PBEsol gives tetragonal strontium titanium trioxide [P4mm] a lowest optical phonon frequency at Γ (imaginary shown as negative) of -32.46 1/cm.
PBE predicts that monoclinic ordered Hf0.5Ti0.5O2 [Pc] has a calculated electronic band gap of 3.16 eV. When Hf0.5Ti0.5O2 (orthorhombic, Pbcn) is measured, the optical gap is 3.42 eV (nanostructure, nanocrystalline sputtered film, allowed indirect transition, optical transmission).
HSE06 predicts that a sheet of indium(II) selenide (-2% biaxial strain in its plane) has an electron affinity χ of 4.01 eV.
PBEsol predicts that PbSnOH2 [Pmmn] has an E_form of -0.27 eV per atom.